[PBEsol] β-Co(111), t_film = 6.0 Å: magnetic moment = 1.7 μB per atom
[r2SCAN] NiK3O2(100) (P42/mnm, tetragonal), t_film = 12.0 Å: magnetic moment = 0.2 μB per atom
[LDA] FeMnYSi2(100) (I-4m2, tetragonal), t_film = 5.8 Å: magnetic moment = 0.7 μB per atom
[r2SCAN+rVV10] Ni4Pt2Co (R3m, rhombohedral): magnetic moment = 0.8 μB per atom
[PBEsol+U] PuOCl (P4/nmm, tetragonal): magnetic moment = 1.7 μB per atom
[r2SCAN] Ti2FeCoSb2 (I-42d), (110) surface, 8.3 Å film (remark: doubtful): magnetic moment = 0.2 μB per atom
[HISS] Y2MnAsO8 (I-4m2), (100) surface, 10.6 Å film: magnetic moment = 0.2 μB per atom
[PBEsol] Al3Co8Si5 (P1, triclinic): magnetic moment = 0.2 μB per atom